Simulation summary

La2BeO4 in P21/c; DFT-HSE06; calculated bandgap energy: 5.5 eV